Simulation summary

- the reaction Rh(C2H4)2(acac)* + H* → Rh(C2H4)2* + Hacac* on Rh(111) precovered with 10.2 H per nm², 1.57 nm² cell, Hacac: acetylacetone (enol), acac: acetylacetonate: optB88-vdW//rev-vdW-DF2 (remark: the same calculation in rev-vdW-DF2 missed its lab check on clean surfaces' barriers; only an estimate, as no saddle converged; the clean surface's cell may differ in width; the clean surface's value is doubtful) transition-state destabilization relative to the clean surface, both energies referenced to the gas (positive = less stable) 0.49 eV
- reaction Ru(Me-amd)2(CO)2* → Ru(CH3NC(CH3)NCH2)(Me-amd)(CO)2* + H* on Ru(10-15) precovered with 11.8 H per nm², 1.69 nm² cell, Me-amd: N,N'-dimethylacetamidinate: rev-vdW-DF2 (remark: this method missed its lab check on clean surfaces' barriers; it binds differently on the clean surface) transition-state destabilization relative to the clean surface, both energies referenced to the gas (positive = less stable) 1.62 eV
- reaction Ir(EtCp)(chd)* → Ir(chd)* + (EtCp)* on Ir(111) precovered with 5.6 CO per nm², 1.61 nm² cell, chd: 1,3-cyclohexadiene: RPBE//rev-vdW-DF2 (remark: DFT didn't follow the whole path; the saddle is mainly another motion than the bond's breaking; the clean surface's value is doubtful) transition-state destabilization relative to the clean surface, both energies referenced to the gas (positive = less stable) 1.19 eV